Computed values

MS1 predicts that a neutral V_As center in hexagonal LaPtAs (space group P63/mmc) (36-site supercell) has a density of states within about 0.4 eV of the Fermi level of 0.341 states/eV per atom.